Computed values

- AgCu₂PS₄ (Pmn2₁): r2SCAN a-axis CTE at room temperature 20.0 ×10⁻⁶ K⁻¹, b-axis CTE at room temperature 9.0 ×10⁻⁶ K⁻¹, linear thermal expansion coefficient along the c axis at room temperature 9.1 ×10⁻⁶ K⁻¹
- LaBiAl₂O₆ (Imm2): r2SCAN optical dielectric constant 4.96, ionic dielectric constant 50.3, refractive index 2.23, birefringence 0.039, optical reflectivity at photon energies below E_g 0.145, optical polarizability 14.9 Å³ per formula unit